W(110) (clean) vs. a-Ta₂O₅ (4.7 OH nm⁻²), initial uptake of tetrakis(dimethylamido)hafnium after the inhibitor aniline (100 Pa; a layer with a one-molecule gap in each cell wherever it stays), gas-phase precursor at a pressure of 10 Pa / transition-state theory on optB88-vdW//r2SCAN+rVV10 (no better than guessing on published processes) (remark: r2SCAN+rVV10 missed its lab check on sticking probabilities; first steps on ideal surfaces, not a film's selectivity; one patch of a glass that a learned potential made; the slab has a lower form; this approach missed its lab check on selectivity; uptake on Ta2O5 is rough; uptake on W(110) may be too high) / log10 of the ratio of the uptake rate on W(110) to that on Ta₂O₅ at 150 °C 0.0 / log10 of the ratio of the uptake rate on W(110) to that on Ta₂O₅ at 250 °C 4.0 / log10 of the ratio of the uptake rate on W(110) to that on Ta₂O₅ at 350 °C 5.1